CuInO$_2$ [No. 160], (11$\bar{2}$0) surface plane, 3.5-Å-thick slab by DFT-PBE -> electron affinity 4.3 eV
Ba6N2BiAs [Fm-3m] by DFT (r2SCAN) -> density 5.730 g/cm³, mean distance to the nearest neighbour 2.967 Å, lattice constant a 10.96 Å, mean distance from Bi to its 12 nearest neighbours 3.875 Å, mean distance from As to its 12 nearest neighbours 3.875 Å
Bi3SbTe6, neutral Te vacancy (site 4 of 6) in a sheet, 20-atom cell by rSCAN -> ionization potential 4.7 eV
In$_2$S$_3$ [No. 166], sheet, 3-layer by PET-OMat-S+D3(BJ) (machine-learned potential) -> cleavage energy 0.3 J/m²
ordered Ge$_{0.5}$Si$_{2.5}$N$_4$ [No. 6], neutral nitrogen vacancy (V$_{N}$) (site 1 of 8), 28-atom supercell by DFT-PBE (remark: doubtful) -> net spin moment of the cell 1 μB
ordered RbCl$_{0.5}$I$_{0.5}$ [No. 123], (110) surface plane, 11.7-Å-thick slab by revPBE+D3(BJ) -> ionization potential 4.7 eV
CoCu$_2$ [No. 12], (110) surface plane, 7.1-Å-thick slab by DFT-PBEsol -> density of states within about 0.2 eV of the Fermi level 0.945 states/eV per atom, spin polarisation near the Fermi level -66.90 %, largest spin moment on one atom 1.842 μB
ordered Hf$_{0.5}$Ti$_{0.5}$O$_2$ [No. 4], (001) surface plane, 10.1-Å-thick slab by DFT-PBEsol -> ionization potential 4.5 eV
c-Si, (001) surface plane, H-passivated thin film, t = 8.2 Å by DFT (r2SCAN) -> surface energy relative to the bulk and H2 molecules 0.512 J/m²
zinc-blende Si$_{0.5}$Ge$_{0.5}$ by GW (G0W0@PBE) -> theoretical band gap 1.0 eV [observed: Si0.5Ge0.5 (alloy, amorphous): optical gap 1.43 eV (film, hydrogenated a-Si,Ge:H, about 50 at.% Ge, magnetron sputtered, Tauc plot)]
CuCrBr$_4$ [No. 10], sheet, 2-layer by rVV10 -> net moment 0.5 μB per atom
HfO$_2$ [No. 137], (100) surface plane, 10.8-Å-thick slab by HSE06@PBE -> theoretical band gap 5.5 eV [observed: bulk HfO2 (phase not stated): band gap 5.65 eV (indirect)]